Calculated properties

The neutral Li_i defect in Na2HOBr (#11) (30-atom supercell) was studied in r²SCAN, where its maximum host-atom displacement equals 0.549 angstrom.
Sn2GaY2 (#12) was studied in HSE06, where its computed bandgap energy equals 0.00 eV.